{"formula": "monoclinic Na4RuPtSb4", "sg": "C2/m, monoclinic", "xc": "r2SCAN+rVV10", "density of states within about 0.2 eV of the Fermi energy [states/eV per atom]": 0.346}
{"formula": "WMoN2", "sg": "P-3m1", "case": "+2.4% biaxial strain in the (10-10) plane", "xc": "GGA-PBE", "density of states within about 0.2 eV of the Fermi energy [states/eV per atom]": 0.500, "mean Fermi velocity ⟨v_F⟩ [10⁵ m/s]": 6.703, "energy difference ΔE with respect to the unstrained lattice [meV per atom]": 26.43, "average in-plane normal stress (+ tensile, − compressive) [GPa]": 16.84}